Calculated properties

compound, system, theory, remark, result
RuOF4 + Zn(C2H5)2 → RuO(C2H5)F3 + Zn(C2H5)F (gas-phase ligand exchange), -, ωB97X-D3(BJ) (ωB97X-V for some structures), -, S(TS) − S(separated reactants) at 298 K and 1 bar on the singlet spin surface -175.9 J/(mol K); vibrational zero-point component of Δ‡H on the singlet PES referenced to the separated reactants 0.7 kJ/mol
the gas-phase protolysis Sn(CH3)4 + HCOOH → Sn(HCOO)(CH3)3 + CH4, -, ωB97X-D3(BJ), -, S(TS) − S(separated reactants) at 298 K and 1 bar on the singlet spin surface -163.8 J/(mol K); vibrational zero-point component of Δ‡H on the singlet PES referenced to the separated reactants -5.6 kJ/mol
the gas-phase ligand exchange MoHCl3 + SiH4 → MoH2Cl2 + SiH3Cl, -, ωB97X-D3(BJ), -, entropy change from separated reactants to the triplet-path TS at 298 K and 1 bar -136.7 J/(mol K); zero-point vibrational energy (ZPVE) contribution to the enthalpy of activation from the isolated reactants on the triplet surface 7.1 kJ/mol
gas-phase proton-transfer reaction ReCl5 + H2O2 → Re(OOH)Cl4 + HCl, -, ωB97X-D3(BJ), -, entropy change from separated reactants to the triplet-path TS at 298 K and 1 bar -164.3 J/(mol K); zero-point vibrational energy (ZPVE) contribution to the enthalpy of activation from the isolated reactants on the triplet surface -8.8 kJ/mol
gas-phase protolysis Ni(dmap)2 + CH3OH → Ni(CH3O)(dmap) + Hdmap, "Hdmap: 1-dimethylamino-2-propanol, dmap: 1-dimethylamino-2-propoxide", ωB97X-D3(BJ) (ωB97X-V for some structures), -, entropy change from separated reactants to the triplet-path TS at 298 K and 1 bar -149.5 J/(mol K); zero-point vibrational energy (ZPVE) contribution to the enthalpy of activation from the isolated reactants on the triplet surface -11.9 kJ/mol
"SiHCl3 + SiHCl → SiH2ClSiCl3 (insertion, gas phase)", -, ωB97X-D3(BJ), -, S(TS) − S(separated reactants) at 298 K and 1 bar on the singlet spin surface -163.0 J/(mol K); vibrational zero-point component of Δ‡H on the singlet PES referenced to the separated reactants 1.0 kJ/mol
the gas-phase oxygen transfer Rh(CH2CHCH2)(CO)2 + N2O → RhO(CH2CHCH2)(CO)2 + N2, -, ωB97X-D3(BJ), -, S(TS) − S(separated reactants) at 298 K and 1 bar on the singlet spin surface -130.0 J/(mol K); vibrational zero-point component of Δ‡H on the singlet PES referenced to the separated reactants -7.5 kJ/mol
gas-phase reaction Al(CH3CH(CH3)O)(CH3)2 + PH3 → Al(CH3CH(CH3)O)(CH3)(PH2) + CH4, -, ωB97X-D3(BJ), -, S(TS) − S(separated reactants) at 298 K and 1 bar on the singlet spin surface -174.5 J/(mol K); vibrational zero-point component of Δ‡H on the singlet PES referenced to the separated reactants 2.5 kJ/mol
the gas-phase reaction Ru(acac)2(CO)2 + C6H5OH → Ru(OC6H5)(acac)(CO)2 + Hacac, "second reactant: a molecular model of a phenolic hydroxyl; surface modeled: an oxidised carbon mask, or a resist; Hacac: acetylacetone (enol), acac: acetylacetonate", ωB97X-D3(BJ), -, S(TS) − S(separated reactants) at 298 K and 1 bar on the singlet spin surface -197.2 J/(mol K); vibrational zero-point component of Δ‡H on the singlet PES referenced to the separated reactants -7.4 kJ/mol
gas-phase proton-transfer reaction Ti(CH3O)3Cl + CH3OH → Ti(CH3O)4 + HCl, -, ωB97X-D3(BJ), -, S(TS) − S(separated reactants) at 298 K and 1 bar on the singlet spin surface -161.3 J/(mol K); vibrational zero-point component of Δ‡H on the singlet PES referenced to the separated reactants -8.6 kJ/mol
gas-phase proton-transfer reaction TiI4 + CH3SH → Ti(CH3S)I3 + HI, -, ωB97X-D3(BJ), -, S(TS) − S(separated reactants) at 298 K and 1 bar on the singlet spin surface -146.3 J/(mol K); vibrational zero-point component of Δ‡H on the singlet PES referenced to the separated reactants -7.6 kJ/mol
gas-phase reaction Ru(dmpd)2 + SiH(NH2)3 → RuH(dmpd) + Si(NH2)3(CH(C(CH2)(CH3))2), "second reactant: a molecular model of a hydride on nitride; surface modeled: silicon nitride; dmpd: 2,4-dimethylpentadienyl", ωB97X-D3(BJ), "another of the model's groups binds in the highest saddle, which may lie too low", S(TS) − S(separated reactants) at 298 K and 1 bar on the singlet spin surface -190.2 J/(mol K); vibrational zero-point component of Δ‡H on the singlet PES referenced to the separated reactants 4.0 kJ/mol
homogeneous gas-phase silylation step WO2Cl2 + Si2Cl6 → WO2(SiCl3)Cl + SiCl4, -, ωB97X-D3(BJ), -, S(TS) − S(separated reactants) at 298 K and 1 bar on the singlet spin surface -199.1 J/(mol K); vibrational zero-point component of Δ‡H on the singlet PES referenced to the separated reactants 2.4 kJ/mol
the gas-phase reaction CoCp2 + SiCl(OSiH3)3 → CoCpCl + Si(OSiH3)3(cyclo[CHCHCHCHCH]), second reactant: a molecular model of a chloride; surface modeled: silica, ωB97X-D3(BJ), -, "doublet TS entropy relative to isolated reactants (T = 298 K, p = 1 bar) -237.3 J/(mol K); zero-point energy correction to the activation enthalpy from separated reactants (doublet pathway) 11.5 kJ/mol"
Ti(CH3)Cl3 + AlCl3 → TiCl4 + Al(CH3)Cl2 (gas-phase ligand exchange), -, ωB97X-D3(BJ), -, S(TS) − S(separated reactants) at 298 K and 1 bar on the singlet spin surface -166.8 J/(mol K); vibrational zero-point component of Δ‡H on the singlet PES referenced to the separated reactants 4.3 kJ/mol
gas-phase proton-transfer reaction VOCl3 + CH3OH → VO(CH3O)Cl2 + HCl, -, ωB97X-D3(BJ), -, S(TS) − S(separated reactants) at 298 K and 1 bar on the singlet spin surface -158.3 J/(mol K); vibrational zero-point component of Δ‡H on the singlet PES referenced to the separated reactants -9.5 kJ/mol
"SiH(CH3)3 + SiF2 → CH3Si(CH3)2SiHF2 (insertion, gas phase)", -, ωB97X-D3(BJ), -, S(TS) − S(separated reactants) at 298 K and 1 bar on the singlet spin surface -155.7 J/(mol K); vibrational zero-point component of Δ‡H on the singlet PES referenced to the separated reactants 2.2 kJ/mol
the gas-phase oxidative addition NbHCp2 + H2O → NbH2Cp2(OH), -, ωB97X-D3(BJ), -, S(TS) − S(separated reactants) at 298 K and 1 bar on the singlet spin surface -165.3 J/(mol K); vibrational zero-point component of Δ‡H on the singlet PES referenced to the separated reactants 2.2 kJ/mol